Cs₂TeI₆ [Fm-3m], (111) facet, film thickness 20.1 Å | PW91 | calculated smallest direct gap 1.307 eV
TiO₂ [Pnma], (010) facet, film thickness 3.7 Å | DFT-PBE | ionization potential 7.90 eV [lab value: TiO2 (anatase, I41/amd): ionisation energy 7.3 eV (valence band maximum relative to vacuum)]